We ran optB88-vdW//rev-vdW-DF2 on NH(a) → H(a) + N(a) on the Rh(111) surface predosed with fluorine to a coverage of 13.9 atoms/nm² (cell cross-section 1.01 nm^2) (remark: the same calculation in rev-vdW-DF2 missed its lab check on clean surfaces' barriers; an adsorbed atom has sunk below the surface) and found that its reverse Ea relative to isolated adsorbed products is 0.70 eV.
When the reaction SiH4* → SiH3* + H* on Mo(110) precovered with 2.9 (CH3)3CN per nm² (1.75 nm² cell) is calculated with rev-vdW-DF2 (remark: this method missed its lab check on clean surfaces' barriers; an adsorbed state may be short-lived), the reverse Ea relative to isolated adsorbed products is 0.59 eV.
When the reaction SiH4* + Cl* → SiH3* + HCl* on Co/Si-terminated CoSi(100) precovered with 8.5 Cl per nm² (1.17 nm² cell) is calculated with optB88-vdW//rev-vdW-DF2 (remark: the same calculation in rev-vdW-DF2 missed its lab check on clean surfaces' barriers; the surface itself rearranges; the barrier may be too high, as the path starts above the reactants' lowest state; the layer rearranges into a higher form than its reference, and a lower one may exist), the reverse Ea relative to isolated adsorbed products is 2.24 eV.
We ran r2SCAN+rVV10//rev-vdW-DF2 on HCOOH* → CHOH* + O* on EtCp-precovered Ru(0001) (1.9 EtCp/nm²) (cell cross-section 1.59 nm^2) (remark: the same calculation in rev-vdW-DF2 missed its lab check on clean surfaces' barriers; an adsorbed state may be short-lived) and found that its reverse Ea relative to isolated adsorbed products is 1.36 eV.
We ran optB88-vdW//rev-vdW-DF2 on the reaction Ni(Cp)* → Ni* + (Cp)* on Al/Ni-terminated NiAl(110) precovered with 12.8 Al per nm² (cell cross-section 0.94 nm^2) (remark: the same calculation in rev-vdW-DF2 missed its lab check on clean surfaces' barriers; the surface itself rearranges; the barrier may be too high, as the path starts above the reactants' lowest state; the saddle is mainly another motion than the bond's breaking) and found that its reverse Ea relative to isolated adsorbed products is 1.10 eV.
When dissociation of adsorbed HCl into Cl* and H* on Ir(111) at a Cl precoverage of 6.8 nm⁻² (cell cross-section 1.03 nm^2) is calculated with r2SCAN+rVV10//rev-vdW-DF2 (remark: the same calculation in rev-vdW-DF2 missed its lab check on clean surfaces' barriers), the reverse Ea relative to isolated adsorbed products is 0.96 eV.